DFT results

clean m-HfO2(001), intact adsorbed TiCl4, at a coverage of 0.95/nm²; r2SCAN on r2SCAN+rVV10 geometries (remark: the surface is metastable, as it has a lower form; at best metastable, as a reacted form is lower); change in the vacuum energy level from the adsorbate-free to the adsorbate-covered surface: 0.22 eV
bare amorphous Al2O3, intact adsorbed acetylacetone (enol), coverage 0.90 per nm²; r2SCAN on r2SCAN+rVV10 geometries (remark: one small patch, and a learned potential made the glass; at best metastable, as a reacted form is lower); change in the vacuum energy level from the adsorbate-free to the adsorbate-covered surface: -0.88 eV